According to PBEsol, a neutral I interstitial in CsCu2Cl2I (P21/m) (24-atom cell, from the pure elements) has a defect formation energy of 1.18 eV.
According to MACE-MPA-0 (machine-learned potential), the neutral point defect V_Si in tetragonal Zn2GeSiN4 (I-42m, tetragonal) (40-atom simulation cell, with respect to the elemental phases) has a defect formation energy of 9.32 eV.
At the r2SCAN level, a neutral In-on-Sc antisite in ScInN2 (P-4m2) (32-atom cell, from the pure elements) shows a defect formation energy of 3.57 eV.
According to PET-MAD-S 1.6 (machine-learned potential), the neutral point defect Li_i in trigonal Pt3SeS3Te2 (P3m1, trigonal) (36-atom simulation cell, with respect to the elemental phases) (remark: doubtful: it includes the strain energy of another functional's geometry) has a defect formation energy of -0.87 eV.